At the r²SCAN+rVV10 level, Mg2Nb2O7 (space group C2/m) shows a ΔH_f of -2.96 eV per atom.

According to r2SCAN meta-GGA, pyrite-type germanium oxide has a ΔH_f of -1.58 eV per atom. Experiment gives GeO2 (hexagonal, P3121) a formation enthalpy of -132.6 kcal/mol.

At the BLYP level, iridium platinum germanide (IrPtGe₄) (space group P4/mmm) (remark: doubtful: it includes the strain energy of another functional's geometry) shows a ΔH_f of -0.15 eV per atom.

According to DFT (PBEsol), Al₂In₂AsBi₃ (space group Pmm2) has a ΔH_f of 0.01 eV per atom.

At the DFT (PBEsol) level, Na₂AgTlBr₅Cl (space group P1) shows a ΔH_f of -1.02 eV per atom.

According to PET-OMAD-S (machine-learned potential), niobium molybdenum boride (NbMoB₂) (space group Amm2) has a ΔH_f of -0.71 eV per atom.

At the PET-OMat-S (machine-learned potential) level, zirconium vanadium carbide (Zr₅VC₆) (space group P3̄m1) shows a ΔH_f of -0.79 eV per atom.

At the vdW-DF2 level, IrPdHf₂ intermetallic (space group Fm3̄m) shows a ΔH_f of -0.82 eV per atom.

At the HSE06 hybrid DFT level, SrCaNI (space group P-3m1) (remark: doubtful: it includes the strain energy of another functional's geometry) shows a ΔH_f of -1.20 eV per atom.

According to optB88-vdW, Ti2PtPd3 (space group Pmm2) (remark: doubtful: it relaxed to a cell whose proportions differ from the given one's by over 8%) has a ΔH_f of -0.72 eV per atom.

According to PET-OMat-S (machine-learned potential), Lu₄Se₃S₃ (space group Pmc2₁) has a ΔH_f of -1.87 eV per atom.

At the SOGGA level, Y₆Ge₃Se₂S (space group C2/m) shows a ΔH_f of -1.47 eV per atom.

At the DFT (PBEsol) level, Sr₂Ni₂In₅Sn intermetallic (space group C2) shows a ΔH_f of -0.37 eV per atom.

At the MACE-MPA-0 (machine-learned potential) level, Pb₂HgSTe₂ (space group Imm2) shows a ΔH_f of -0.28 eV per atom.

According to HSE06 hybrid DFT, ScZn₂ intermetallic (space group Fd3̄m) (remark: doubtful: it includes the strain energy of another functional's geometry) has a ΔH_f of -0.35 eV per atom.

At the rev-vdW-DF2 level, LaYGa₂Al₂ intermetallic (space group P3̄m1) (remark: doubtful: it includes the strain energy of another functional's geometry) shows a ΔH_f of -0.61 eV per atom.